According to r2SCAN+rVV10, a Si atom (in Cl3Si; bonded to 3 Cl, and to O of the surface) of reacted SiHCl3 (split into Cl3Si (on O) and H (on Si)) on dried amorphous SiO2, with strained, exposed Si and 1.4 free OH per nm² (coverage 0.69 per nm²) (remark: one small patch, and a learned potential made the glass; the surface is metastable, as it has a lower form; other products may be lower) has a minimum Si–Cl bond length of 2.02 Å, a d<sub>max</sub>(Si–Cl) of 2.04 Å, a Si(adsorbate)-O(surface) bond distance of 1.60 Å and a height above the topmost non-hydrogen atom of the adsorbate-free surface of 1.6 Å.